First-principles data

PBE0-D3(BJ)//ωB97X-D3(BJ) predicts that the gas-phase dissociative ionization e⁻ + W(NtBu)(NMe2) → W(NMe2)⁺ + NtBu + 2 e⁻ (remark: not checked against measurements; a ground state's spin is unsure) has a thermochemical threshold energy at 0 K of 11.53 eV.
r²SCAN-D4//ωB97X-D3(BJ) gives the fragmentation of gaseous SiH2(NSi2H6) into SiH2 and NSi2H6⁻ upon electron capture (remark: not checked against measurements) a thermochemical threshold energy at 0 K of 0.98 eV.
ωB97M-V//ωB97X-D3(BJ) gives dissociative electron capture by gaseous SiCl2(NH2)2 to form the SiCl2(NH2)⁻ anion and neutral NH2 (remark: not checked against measurements) a thermochemical threshold energy at 0 K of 2.48 eV.
B2GP-PLYP-D3(BJ)//ωB97X-D3(BJ) gives Br⁻ formation via the gas-phase ion-pair process SBr + e → Br⁻ + S⁺ + e (remark: not checked against measurements) a thermochemical threshold energy at 0 K of 9.43 eV.